Computed values

- Ca2GaIO6 [R3, no. 146]: r²SCAN hole eff. mass (directional harmonic avg.) 3.314 m_e
- GeP [I4mm], on the lattice of SnP: LDA density of states N(E) averaged over approximately EF ± 0.2 eV 0.304 states/eV per atom, average Fermi velocity 11.31 10⁵ m/s
- Cs2K2ZnP2 [R-3m, no. 166], (11-20) biaxial strain, ε = -0.75%: HSEsol calculated minimum direct energy gap 1.835 eV
- Ca3Se2Te [P-3m1, no. 164]: GGA-PBEsol hole eff. mass (directional harmonic avg.) 0.383 m_e, Voigt–Reuss–Hill shear modulus 31.09 GPa, aggregate Young's modulus Y (VRH) 76.61 GPa, elastic constant C11 86.44 GPa, elastic constant C12 24.52 GPa